DFT results

loss of a neutral W atom on electron ionization of gaseous W(PF₃) to leave PF₃⁺ and 2 free electrons; PBE0-D3(BJ)//ωB97X-D3(BJ) (remark: not checked against measurements; includes a large, rough spin-orbit shift; a ground state's spin is unsure); 0 K thermochemical threshold energy 12.19 eV
interstitial hydrogen just below the iridium (111) surface, H coverage 10.3 atoms/nm² (6 per cell), most weakly bound atom at its most stable site 2.15–4.3 Å below the surface, the rest staying adsorbed; rev-vdW-DF2 (remark: this method missed its lab check on pure metals); relative energy vs. surface H 1.41 eV
WOF₂ on Si-terminated tetragonal WSi₂(112); rev-vdW-DF2 (remark: some starts fell apart, so it may be short-lived); ΔZPE of adsorption 0.03 eV; sum of net atomic Bader charges over the adsorbate -1.13 e; ΔΦ_ads at an area of 1.24 nm² per adsorbate 0.65 eV; maximum harmonic vibrational wavenumber of the adsorbate 628 1/cm
monoclinic HfO₂, arsenic dopant on an oxygen site, Wyckoff position 4e, coordinated by 3 Hf and 1 O at an average distance of 2.19 Å; r2SCAN meta-GGA; unpaired-electron count n_unp at a net charge of +5 0.0; unpaired-electron count n_unp at a net charge of +3 0.0; unpaired-electron count n_unp at a net charge of +2 1; unpaired-electron count n_unp at a net charge of +1 0.0; unpaired-electron count n_unp at a net charge of -1 0.0; m_loc(As), q = +2, PAW-sphere projection 0.32 μB
isolated neutral K–Ca diatomic system, for the lowest-energy unrestricted determinant found; scalar-relativistic r²SCAN; ⟨S²⟩ value at R = 1.1 Å 3.81; ⟨S²⟩ value at R = 1.2 Å 0.75; ⟨S²⟩ value at R = 1.3 Å 0.79; ⟨S²⟩ value at R = 1.4 Å 0.78; ⟨S²⟩ value at R = 1.5 Å 0.78; ⟨S²⟩ value at R = 1.6 Å 0.78
the gas-phase dissociation AlCl3(PMe3)⁺ → AlCl2(PMe3) + Cl⁺; ωB97M-V//ωB97X-D3(BJ) (remark: not checked against measurements); D(0 K) 9.27 eV
O vacancy decorated with 2 H atoms close to the a-Al₂O₃/bixbyite-In₂O₃(001) interface, in bixbyite In₂O₃, 2.4 Å from interface 1; HSE06 hybrid DFT (remark: one site in one model; a metastable level; the passivant doesn't stay bonded at the defect; a nearby site is lower; a lower state of another sort isn't counted; its depth differs with its charge; this method missed its lab check); ε(+4/+3) − E_VBM of bixbyite In₂O₃ 2.56 eV
ZnO, zirconium dopant on a zinc site, charge +2, atom: O with 1 Zr at 1.99 Å and 3 Zn at 2.08 Å, 2.0 Å from the defect; r²SCAN ΔSCF (remark: such values missed their lab check); O 1s binding energy shift with respect to the pristine bulk 1.52 eV; initial-state component of the oxygen 1s XPS chemical shift, referenced to the defect-free host 1.57 eV; final-state relaxation contribution to the O 1s BE shift from the perfect-lattice value -0.05 eV
benzotriazole adsorbed on bare TiN(100), coverage 0.86 per nm², intact; rev-vdW-DF2 (remark: the same calculation in r2SCAN+rVV10 missed its lab check; the program warned about an electronic state); adsorption energy (negative if bound) -1.42 eV
α-quartz SiO2 (P3221), Mg on Si's site next to Sn on Si's site, net spin 1 μB at charge -1 and 0 μB at charge -2, in a metastable form at charge -2; DD-r²SCAN (remark: one vibration describes it poorly; such barriers missed their lab check, and real ones can be far lower); Eb (Marcus), electron capture, q = -1 2.22 eV; hole capture barrier from Marcus theory (initial charge state -2) 2.00 eV
reaction SiClF₃(a) → SiClF₂(a) + F(a) on δ-Ni₂Si(100), Ni termination, b < a < c axis convention; rev-vdW-DF2 (remark: this method missed its lab check; DFT didn't follow the whole path); activation barrier relative to the adsorbed reactant 0.76 eV; transition-state energy relative to the gas-phase reactant 0.27 eV
hydroxylated monoclinic ZrO2(-111), with 4.5 bridging OH per nm², H2O adsorbed on a full inhibitor layer of butylphosphonic acid (bound by BuPO3H2 + OH* → PC4H10O3* + H2O; 4.5 per nm²), 1.33 nm² cell; optB88-vdW//r²SCAN+rVV10 (remark: r2SCAN+rVV10 missed its lab check on layers' densities and losses; the reference surface relaxed to a lower form); adsorption energy for molecular (undissociated) adsorption, negative if favourable -0.44 eV
ScSi (No. 63), substitutional Si on the Sc sublattice paired with a single Sc vacancy; PBEsol + transition-state theory with r²SCAN vibrations (remark: the same calculation in r2SCAN missed its lab check on diffusion in compounds; its lowest form is 2 × Sc vacancy plus Si interstitial; a lower path may exist); log10(D_defect,c / cm² s⁻¹) at 300 °C -18.1
hydrolysis of the Ge-Ge bond in GeH(OH)₂-GeH₃ (a cluster model of germanium) in aqueous solution, neat H₂O, direct path not via an adduct, 3 added explicit H₂O; ωB97M-V/SMD//B3LYP-D4 (remark: this method missed its lab check; ωB97M-V's barriers for Ge and SiGe are far above those from measured etch rates); gas-phase electronic energy component of the Gibbs free energy of activation at 25 °C 115.2 kJ mol⁻¹; ΔΔG‡_solv (continuum model, 25 °C) -2.2 kJ mol⁻¹; ZPE correction to the activation free energy at 25 °C -11.9 kJ mol⁻¹; thermal enthalpy term in the activation free energy at 25 °C -2.9 kJ mol⁻¹; ΔG‡ − ΔH‡ at 25 °C (entropic term, −TΔS‡) 49.2 kJ mol⁻¹
a-Ga₂O₃, H atom (neighbours Ga at 1.59 Å (which has 4 O); nearest O at 2.46 and 2.59 Å) at an O vacancy holding one H (charge +1; as H on metal; the missing O was bonded to 3 Ga; nearest metals Ga at 1.8 Å, Ga at 2.0 Å, Ga at 2.3 Å, Ga at 3.1 Å and Ga at 3.2 Å); LAK on r²SCAN geometries (remark: such values missed their lab check, which had only other elements; a learned potential made the glass); C_Q (e²qQ/h) of ²H 0.069 MHz; ηQ 0.13
gaseous TaF3Cl, name: chlorotrifluorotantalum; ωB97M-V//ωB97X-D3(BJ); Ta 5d contribution to the orbital occupied by the extra electron at the optimized anion geometry 63 %; Ta 6s contribution to the orbital occupied by the extra electron at the optimized anion geometry 35 %; RMS orbital radius of the additional electron in the relaxed negative ion 1.6 Å